We ran ωB97M-V//ωB97X-D3(BJ) on gaseous Ir (name: iridium atom) (remark: not checked against measurements) and found that its adiabatic electron affinity is 1.39 eV.
We ran CCSD(T)//ωB97X-D3(BJ) on gaseous PHF2 (name: difluorophosphine) (remark: not checked against measurements; the ion is at best metastable) and found that its adiabatic electron affinity is -0.05 eV and its anion vertical detachment energy is 2.59 eV.
When gaseous GaMe2(OAc) (name: (acetato)dimethylgallium) is calculated with r2SCAN-D4//ωB97X-D3(BJ) (remark: not checked against measurements; the ion is at best metastable), the adiabatic electron affinity (the anion is rearranged) is -0.07 eV and the anion vertical detachment energy (the anion is rearranged) is 1.81 eV.
When gaseous SnMe3(CH2Ph) (name: (benzyl)trimethyltin) is calculated with B2GP-PLYP-D3(BJ)//ωB97X-D3(BJ) (remark: not checked against measurements; the ion is at best metastable), the adiabatic electron affinity is -0.42 eV and the anion vertical detachment energy is 0.72 eV.
When gaseous RuCpMe (name: (cyclopentadienyl)(methyl)ruthenium) is calculated with B2GP-PLYP-D3(BJ)//ωB97X-D3(BJ) (remark: not checked against measurements; a ground state's spin is unsure; spin-contaminated), the adiabatic electron affinity is 0.30 eV and the anion vertical detachment energy is 0.57 eV.
We ran ωB97M-V//ωB97X-D3(BJ) on gaseous HfCl2(OCH2CF3) (name: dichloro(2,2,2-trifluoroethoxo)hafnium) (remark: not checked against measurements) and found that its adiabatic electron affinity is 1.21 eV.
We ran B2GP-PLYP-D3(BJ)//ωB97X-D3(BJ) on gaseous TeF6 (name: tellurium hexafluoride) and found that its adiabatic electron affinity is 3.09 eV.
When gaseous SnMe3(NH2) (name: amidotrimethyltin) is calculated with B2GP-PLYP-D3(BJ)//ωB97X-D3(BJ) (remark: not checked against measurements; the ion is at best metastable), the adiabatic electron affinity is -0.58 eV and the anion vertical detachment energy is 0.62 eV.
We ran ωB97M-V//ωB97X-D3(BJ) on gaseous GeCl2(OPh) (name: dichloro(phenoxo)germanium) (remark: not checked against measurements) and found that its adiabatic electron affinity is 3.84 eV.
When gaseous SiFClBr2 (name: dibromochlorofluorosilane) is calculated with r2SCAN-D4//ωB97X-D3(BJ) (remark: not checked against measurements), the adiabatic electron affinity is 1.17 eV and the anion vertical detachment energy is 2.90 eV.
We ran PBE0-D3(BJ)//ωB97X-D3(BJ) on gaseous ZrCp(NMe2)3 (name: (cyclopentadienyl)tris(dimethylamido)zirconium) (remark: not checked against measurements; the ion is at best metastable) and found that its adiabatic electron affinity is -0.15 eV and its anion vertical detachment energy is 0.39 eV.
We ran ωB97M-V//ωB97X-D3(BJ) on gaseous SiMe3I (name: iodotrimethylsilane) (remark: not checked against measurements; the ion is at best metastable; a dipole-bound anion wouldn't show in this basis) and found that its adiabatic electron affinity (the anion is in loosely held pieces) is -0.23 eV.
When gaseous GaBr2(py) (name: dibromo(pyridine)gallium) is calculated with ωB97M-V//ωB97X-D3(BJ) (remark: not checked against measurements), the adiabatic electron affinity (the anion is in loosely held pieces) is 2.55 eV.
When gaseous SiH3(OAc) (name: (acetato)silane) is calculated with CCSD(T)//ωB97X-D3(BJ) (remark: not checked against measurements; the ion is at best metastable), the adiabatic electron affinity is -0.55 eV and the anion vertical detachment energy is 1.34 eV.
When gaseous BCl2(OMe) (name: dichloro(methoxy)borane) is calculated with B2GP-PLYP-D3(BJ)//ωB97X-D3(BJ) (remark: not checked against measurements; the ion is at best metastable), the adiabatic electron affinity is -0.35 eV and the anion vertical detachment energy is 1.55 eV.
When gaseous HfCp(NH2)3 (name: triamido(cyclopentadienyl)hafnium) is calculated with ωB97M-V//ωB97X-D3(BJ) (remark: not checked against measurements; the ion is at best metastable), the adiabatic electron affinity is -0.84 eV and the anion vertical detachment energy is 0.31 eV.
When gaseous Rh(MeCp)(cod) (name: (1,5-cyclooctadiene)(methylcyclopentadienyl)rhodium) is calculated with PBE0-D3(BJ)//ωB97X-D3(BJ) (remark: not checked against measurements; the ion is at best metastable), the adiabatic electron affinity is -0.33 eV and the anion vertical detachment energy is 0.21 eV.
We ran ωB97M-V//ωB97X-D3(BJ) on gaseous InCl(OSiMe3) (name: chloro(trimethylsiloxo)indium) (remark: not checked against measurements) and found that its adiabatic electron affinity is 3.24 eV.
When gaseous AlH2(NiPr2) (name: (diisopropylamido)dihydridoaluminium) is calculated with PBE0-D3(BJ)//ωB97X-D3(BJ) (remark: not checked against measurements; the ion is at best metastable), the adiabatic electron affinity is 0.08 eV and the anion vertical detachment energy is 0.73 eV.
We ran ωB97M-V//ωB97X-D3(BJ) on gaseous HfCl(OMe)3 (name: chlorotrimethoxohafnium) (remark: not checked against measurements; the ion is at best metastable; a dipole-bound anion wouldn't show in this basis) and found that its adiabatic electron affinity is -0.28 eV.
When gaseous CoMe (name: methylcobalt) is calculated with PBE0-D3(BJ)//ωB97X-D3(BJ) (remark: not checked against measurements; a ground state's spin is unsure), the adiabatic electron affinity is 0.61 eV and the anion vertical detachment energy is 0.67 eV.
When gaseous VO(OH)2 (name: dihydroxooxovanadium) is calculated with CCSD(T)//ωB97X-D3(BJ) (remark: not checked against measurements), the adiabatic electron affinity is 1.14 eV and the anion vertical detachment energy is 1.67 eV.
We ran ωB97M-V//ωB97X-D3(BJ) on gaseous ZnEt2(OH2) (name: aquadiethylzinc) (remark: not checked against measurements; the ion is at best metastable; a dipole-bound anion wouldn't show in this basis) and found that its adiabatic electron affinity (the anion is in loosely held pieces) is -0.38 eV.
We ran ωB97M-V//ωB97X-D3(BJ) on gaseous Hf(OMe)2(SMe) (name: (methanethiolato)dimethoxohafnium) (remark: not checked against measurements) and found that its adiabatic electron affinity is 0.45 eV.